{"formula": "amorphous In-Ga-Zn oxide (In:Ga:Zn = 1:3:6)", "case": "Zn atom (neighbours O at 1.86, 1.95 and 2.05 Å; H at 1.67 Å; nearest metal Zn at 2.72 Å; 1.67 Å from the defect) at interstitial H (charge -1; as H on metal; nearest metals Zn at 1.7 Å, Ga at 1.9 Å, Zn at 2.1 Å, Ga at 2.4 Å and Zn at 2.9 Å)", "xc": "LAK ΔSCF on r2SCAN geometries", "remark": "not checked against measurements; a learned potential made the glass; usually not the lowest form at this charge; without the cell's charged background, about 0.2 eV higher per unit of positive charge", "core-electron binding energy shift ΔCEBE of Zn 2p from the Zn mean in the defect-free film [eV]": -0.13}
{"formula": "amorphous Ga-Zn mixed oxide with a molar Ga-to-Zn ratio of 2:1", "case": "Zn atom (neighbours O at 1.87, 1.98, 1.99 and 2.10 Å; nearest metal Ga at 2.77 Å), no defects, quench #7", "xc": "LAK ΔSCF on r2SCAN geometries", "remark": "not checked against measurements; a learned potential made the glass", "core-electron binding energy shift ΔCEBE of Zn 2p from the Zn mean in the defect-free film [eV]": 0.47}
{"formula": "amorphous In-Ga-Zn oxide (In:Ga:Zn = 2:1:2)", "case": "Zn atom (with a share of the trapped electrons; neighbours O at 1.95, 2.01 and 2.07 Å; nearest metal Ga at 2.41 Å; 1.89 Å from the defect) at an O vacancy holding one H (charge -1; as H on metal; the missing O was bonded to 1 In, 1 Ga and 1 Zn; nearest metals Ga at 1.8 Å, Zn at 1.9 Å, Zn at 2.5 Å, In at 2.7 Å and Ga at 3.6 Å)", "xc": "LAK ΔSCF on r2SCAN geometries", "remark": "not checked against measurements; a learned potential made the glass; it may ionize in a larger cell; metals trap two of the electrons, and in HSE06 such forms are almost never as stable as charge +1; without the cell's charged background, about 0.2 eV higher per unit of positive charge", "core-electron binding energy shift ΔCEBE of Zn 2p from the Zn mean in the defect-free film [eV]": -0.50}
{"formula": "amorphous In-Zn oxide (In:Zn = 1:1)", "case": "Zn atom (neighbours O at 1.92, 1.93, 1.99 and 2.10 Å; nearest metal Zn at 2.98 Å), defect-free, quenched sample 5", "xc": "HSE06 ΔSCF on r2SCAN geometries", "remark": "not checked against measurements; a learned potential made the glass", "core-electron binding energy shift ΔCEBE of Zn 2p from the Zn mean in the defect-free film [eV]": -0.23}
{"formula": "amorphous In-Ga-Zn-O (In:Ga:Zn = 1:4:1)", "case": "Zn atom (neighbours O at 1.94, 2.01 and 2.03 Å; H at 1.62 Å; nearest metal Ga at 2.92 Å; 1.57 Å from the defect) at an O vacancy holding one H (charge +1; as H on metal; the missing O was bonded to 2 Ga and 1 Zn; nearest metals Zn at 1.6 Å, Ga at 1.7 Å, Ga at 3.1 Å, Ga at 3.1 Å and Ga at 3.3 Å)", "xc": "LAK ΔSCF on r2SCAN geometries", "remark": "not checked against measurements; a learned potential made the glass; without the cell's charged background, about 0.2 eV higher per unit of positive charge", "core-electron binding energy shift ΔCEBE of Zn 2p from the Zn mean in the defect-free film [eV]": 0.20}
{"formula": "amorphous Ga-Zn mixed oxide with a molar Ga-to-Zn ratio of 1:2", "case": "Zn atom (with a share of the trapped electrons; neighbours O at 1.93, 2.02 and 2.17 Å; nearest metal Zn at 2.43 Å; 1.61 Å from the defect) at an O vacancy with one H 2.6 Å away (charge -1; as H on metal; the missing O was bonded to 4 Zn; the metals nearest to the vacant site are Zn at 1.5 Å, Zn at 1.6 Å, Zn at 1.8 Å, Zn at 2.1 Å and Zn at 3.5 Å)", "xc": "HSE06 ΔSCF on r2SCAN geometries", "remark": "not checked against measurements; a learned potential made the glass; metals trap two of the electrons, and in HSE06 such forms are almost never as stable as charge +1; without the cell's charged background, about 0.2 eV higher per unit of positive charge", "core-electron binding energy shift ΔCEBE of Zn 2p from the Zn mean in the defect-free film [eV]": -0.23}
{"formula": "amorphous In-Zn mixed oxide with a molar In-to-Zn ratio of 1:3", "case": "Zn atom (with a share of the trapped electrons; neighbours O at 1.92, 1.95 and 2.33 Å; nearest metal In at 2.51 Å; 2.68 Å from the defect) at interstitial H (charge -1; as a hydroxyl; nearest metals Zn at 2.5 Å, Zn at 2.6 Å, Zn at 2.7 Å, Zn at 2.7 Å and In at 2.9 Å)", "xc": "LAK ΔSCF on r2SCAN geometries", "remark": "not checked against measurements; a learned potential made the glass; it may ionize in a larger cell; metals trap two of the electrons, and in HSE06 such forms are almost never as stable as charge +1; includes a lasting rearrangement of the glass; without the cell's charged background, about 0.2 eV higher per unit of positive charge", "core-electron binding energy shift ΔCEBE of Zn 2p from the Zn mean in the defect-free film [eV]": 0.16}
{"formula": "amorphous In-Ga-Zn-O (In:Ga:Zn = 1:1:2)", "case": "Zn atom (with a share of the trapped electrons; neighbours O at 1.96, 2.01 and 2.10 Å; nearest metal In at 2.75 Å; 1.94 Å from the defect) at an O vacancy with one H 4.3 Å away (charge -1; as H on metal; the missing O was bonded to 2 In and 2 Zn; the metals nearest to the vacant site are In at 1.7 Å, Zn at 1.9 Å, Zn at 2.0 Å, Zn at 2.6 Å and Zn at 3.3 Å)", "xc": "LAK ΔSCF on r2SCAN geometries", "remark": "not checked against measurements; a learned potential made the glass; it may ionize in a larger cell; metals trap two of the electrons, and in HSE06 such forms are almost never as stable as charge +1; includes a lasting rearrangement of the glass; without the cell's charged background, about 0.2 eV higher per unit of positive charge", "core-electron binding energy shift ΔCEBE of Zn 2p from the Zn mean in the defect-free film [eV]": -0.28}